Compound	Space group	Theory	Calculated band gap [eV]
NaLiGa₂Si₄O₁₂	C2	DFT-HSE06	6.54